When the reaction aniline → NHPh* + H* (by N-H scission, opening one of the surface's Si-O bonds) on methylated amorphous SiO2 with 2.8 Si-CH3/nm² and 1.4 OH/nm² (model of SiOCH) (in-plane cell area 1.45 nm², pressure of the gas 10 Pa) is calculated with transition-state theory on rev-vdW-DF2//r2SCAN+rVV10 (remark: this method missed its lab check on sticking probabilities; one patch of a glass that a learned potential made; the slab may have a lower form), the Arrhenius activation energy at 250 °C, relative to the adsorbed state is 1.46 eV, the log10(k/s⁻¹) from the adsorbed state at 250 °C is -1.9, the log10 of the rate constant of the reverse reaction in s⁻¹ at 250 °C is 3.7 and the log10(r_fwd / s⁻¹) per site at 250 °C, reverse reaction neglected is -7.4.
We ran transition-state theory on optB88-vdW//r2SCAN+rVV10 on the reaction N-H* + HfCp(NMe2)3 → N-Hf(C5H5)(NMe2)2* + HNMe2 (HfCp(NMe2)3 = (cyclopentadienyl)tris(dimethylamido)hafnium) at a full inhibitor layer of butanoic acid (bound by nPrCOOH + NH2* → C4H7O2* + NH3; 4.3 per nm²) on a-Si3N4 with 4.3 NH2/nm² and 4.3 NH/nm² (in-plane cell area 1.16 nm², pressure of the gas 10 Pa) (remark: not checked against measurements; from a constrained structure, not a true saddle; its edge-sharing tetrahedra may be unusually reactive; one patch of a glass that a learned potential made; the slab has a lower form; with estimated vibrations) and found that its Arrhenius activation energy at 250 °C, relative to the adsorbed state is 5.82 eV, its log10(k/s⁻¹) from the adsorbed state at 250 °C is -45.0 and its base-10 logarithm of the reactive sticking coefficient, 250 °C is -54.0.